First-principles data

* Y8GeSe3S3 in R-3m, No. 166: r2SCAN imaginary part of the interband dielectric function at 3 eV 4.7, imaginary part of the interband dielectric function at 5 eV 6.3
* LiMnH3 in Pmmn: r2SCAN unscreened plasma frequency 2.00 eV, √⟨v_F²⟩ 2.63 ×10⁵ m/s, ρ0λ product 40.2 ×10⁻¹⁶ Ω m², ħω_p,min 1.00 eV, maximum Drude plasma frequency 2.71 eV, product of resistivity and electron mean free path along the most favourable axis 24.9 ×10⁻¹⁶ Ω m²
* TaV2Ga2 in C2/m, No. 12: r2SCAN mean interband ε″ (800–2500 nm) 40
* Cs3PbIn3Br8 in R-3m: r2SCAN+rVV10 shifted to the HSE06 gap refractive index for 589 nm light polarised normal to the c axis 1.99, refractive index along the c axis at 589 nm 1.97
* Ti5Ir4Zn in P4/mmm: r2SCAN density of electronic states at εF 0.98 per eV per atom
* BaNiGe in P213: r2SCAN calculated band-gap energy 0.00 eV
* RbFeTe2 in C2/c, No. 15: r2SCAN+rVV10 net spin moment 0.00 μB/atom
* Na2Zn(OH)4 in P2_1/c, No. 14: r2SCAN shear modulus 18.1 GPa, Young's modulus 46.2 GPa, negative ratio of transverse to axial strain 0.28, crystal density 2.85 g/cc, bulk modulus B 34.6 GPa, A^U 0.46
* KCa2AcSe4 in P2/m: r2SCAN+rVV10 atomic volume 29.1 A^3/atom
* MnSc3Se6 in R-3, No. 148: r2SCAN distance to the convex hull 109 meV/atom, energy of cohesion 4.61 eV per atom, crystal density 4.60 g/cc
* LiSr2TaN3F in Pbca, No. 61: r2SCAN Ta quadrupolar coupling magnitude 1719 MHz, highest nuclear quadrupole resonance frequency of tantalum 362 MHz, F-site Vzz -0.62 ×10²¹ V/m², asymmetry parameter of the electric field gradient at F 0.52
* Ca3Sn2N2 in P21/m: r2SCAN volume-normalized absorption cross section of a small nanosphere in water (400–700 nm) 15 μm²/μm³, volume-normalized absorption cross section of a small nanosphere in water (700–1350 nm) 8.0 μm²/μm³